Simulation summary

At the r²SCAN level, MgMn2GeN in P4/mmm shows a ρ_calc of 5.33 g cm⁻³, an energy relative to competing phases of 86 meV/atom, an atomization energy per atom of 3.79 eV/atom and a DOS(E_F) of 0.38 per eV per atom.